| compound | system | method | remark | transition-state Bader charge of the reacting Hf atom [e] | transition-state Bader charge of the reacting N atom [e] | transition-state Bader charge of the reacting Mo atom [e] | transition-state Bader charge of the reacting Cl atom [e] |
|---|---|---|---|---|---|---|---|
| aminated m-HfO$_2$(001) with 3.8 bridging NH$_2$/nm² and 3.8 bridging OH/nm² | reaction [C6H6N]* + MoO2Cl2 → Cl* + [C6H6N]MoO2Cl at a full inhibitor layer of aniline (bound by aniline + NH2* → C6H6N* + NH3; 3.8 per nm²), 1.06 nm² cell | r2SCAN+rVV10 | an unconfirmed saddle; the slab has a lower form | 2.67 | -1.32 | 2.46 | -0.56 |